Computed values

Within r2SCAN meta-GGA, ordered In1.5Al0.5NSb [Cmm2] is found to have a ρ_calc of 6.017 g/cm³, a nearest-neighbor distance averaged over all atoms of 2.231 Å, a cell length a of 6.765 Å, a lattice parameter b of 8.566 Å, a lattice parameter c of 6.124 Å and an average nearest-neighbor distance at the 4-coordinate Sb site of 2.870 Å. MoFe7 [P-6m2] (at a pressure of 4 GPa) was studied in LDA+SOC, where its volume per atom equals 10.1 Å3/atom. ordered In0.2Ga0.4Al0.4P [R3m] (-3% (11-20) biaxial strain) was studied in DFT (PBE), where its hole effective mass (harmonic mean over directions) equals 0.308 m0, its E_strain equals 19.92 meV per atom and its mean biaxial stress (tension positive) equals -5.023 GPa. Within r2SCAN meta-GGA, AlSc2N3 [Immm] is found to have a S-wave velocity of the polycrystalline material of 6.217 km s⁻¹ and an elastic Debye temperature θD of 936.4 K.